Calculated properties

Calculations on interstitial phosphorus diffusion in nickel monosilicide in Pnma, no. 62 (equilibrium site P in place of an ejected Si, saddle of highest energy on the (001) in-plane path, P with 4 nearest Ni and 2 nearest Si, host Ni moved off lattice sites) with r²SCAN yield a vibrational energy ħω of P in the fixed host (lower of two modes across the path) of 44 meV and a vibrational energy ħω of P in the fixed host (higher of two modes across the path) of 51 meV.

Calculations on P migration by the interstitial mechanism in MoSi2 in I4/mmm (on the way P takes a site of Si and pushes that atom out, at the highest saddle for diffusion along [001], P next to 2 Si and 4 Mo, host Si displaced off the lattice sites) with r²SCAN yield a vibrational energy ħω of P in the fixed host (lower of two modes across the path) of 51 meV and a vibrational energy ħω of P in the fixed host (higher of two modes across the path) of 60 meV.